First-principles data

carborundum (P3m1) (pressurized to 2.5 GPa) was studied in PBEsol, where its direction-averaged hole mass m_h (harmonic mean) equals 0.573 m_e. As measured, SiC (alpha, wurtzite, P63mc) at ambient pressure has a hole mass of 1 m_e (300 K).